Computed values

crystal	system	method	result
gaseous Mg(EtCp)(OH)⁺	doublet, cation of: (ethylcyclopentadienyl)(hydroxo)magnesium	ωB97X-D3(BJ)	net Hirshfeld charge on the Mg atom 0.66 e; Hirshfeld fragment charge q(EtCp) 0.69 e; Hirshfeld charge on the hydroxyl group -0.35 e; Hirshfeld atomic spin population of magnesium 0.04; Hirshfeld spin population on the ethylcyclopentadienyl ligand 0.95; Hirshfeld ρ_s(OH ligand) 0.01
gaseous MgCp(NEt2)⁺	doublet, cation of: (cyclopentadienyl)(diethylamido)magnesium	ωB97X-D3(BJ)	net Hirshfeld charge on the Mg atom 0.60 e; Hirshfeld fragment charge of Cp -0.08 e; total Hirshfeld charge of the N(C2H5)2 fragment 0.47 e; Hirshfeld atomic spin population of magnesium 0.03; Hirshfeld spin population of the cyclopentadienyl (Cp) group 0.01; diethylamido ligand spin population (Hirshfeld) 0.96